First-principles data

compound & symmetry & system & theory & remark & result \\
\hline
HfTiSn2S5Se3 & Pm & - & r2SCAN+D3(BJ) & - & DOS near EF (about ±0.4 eV) 0.171 states/eV per atom; alloy formation enthalpy from the Pm parent compounds Ti2Sn2S5Se3 and Hf2Sn2S5Se3 -2.760 meV/atom \\
HgZn2S3 & P6_3mc & indium replacing mercury (In_Hg), substituted fraction x = 1/6 & PET-OMat-S (machine-learned potential) & - & ΔE_sub -0.7 eV \\
GaAl2SbAs2 & I-4m2 & - & RPBE & - & theoretical lowest direct bandgap 1.149 eV \\
HfZr4 & P-6m2 & yttrium replacing hafnium (Y_Hf), with 25% yttrium & r2SCAN+D3(BJ)-ATM & - & DOS near EF (about ±0.4 eV) 0.962 states/eV per atom \\
PdNiGeSi & Pmn2_1 & gallium replacing germanium (Ga_Ge), substituted fraction x = 1/8 & DFT (PBE) & doubtful: it includes the strain energy of another functional's geometry & ΔE_sub -0.4 eV \\
Janus SnSSe & P3m1 & 2D slab, N = 4 layers & PBE+D3(BJ) & - & cleaving energy 0.4 J/m^2 \\
vanadium aluminum carbide MAX phase & - & - & WC & - & DOS near EF (about ±0.4 eV) 0.560 states/eV per atom \\
TaWSe4 & C2/m & 2D slab, layer count 1 & DFT-LDA & - & work function 5.7 eV \\
Cd4ZnS3Se2(100) surface & Imm2 & 8.2-Å-thick slab & HSE06+D3(BJ) & - & electron affinity χ 3.8 eV \\
ZnV2O6 (zinc metavanadate) & C2 & neutral hydrogen interstitial (H_i), calculated in a cell of 36 atoms & DFT (PBE) & - & total magnetization of the cell 1 μB \\
LiSrTiH6 & F-43m & vanadium replacing titanium, substituted fraction x = 1/4 & HSE03 & - & theoretical E_gap (HOMO-LUMO) 1.076 eV; total magnetization of the cell 5 μB; maximum local spin moment 1.870 μB \\
ZnSiSe3(11-20) surface & R3c & 9.7-Å-thick slab & DFT-LDA & doubtful: it includes the strain energy of another functional's geometry & surface energy γ 0.2 J/m^2 \\
CdMgSTe & P3m1 & - & PBE+D3 & doubtful: it includes the strain energy of another functional's geometry & formation energy from the elements -0.8 eV per atom \\
GaAl2BN4 & Aem2 & - & HSE06@PBE & - & theoretical max. energy gap near EF 4.248 eV; theoretical E_gap (HOMO-LUMO) 4.248 eV \\
ZrTiN2 & Amm2 & neutral missing titanium atom (v_Ti) (site 1 of 3), pure-element reservoirs, 24-atom supercell & DFT (r2SCAN) & - & formation enthalpy 2.4 eV \\
MgZnSe2 & R3m & - & SevenNet-l3i5+D3(BJ) (machine-learned potential) & - & C44 11.72 GPa \\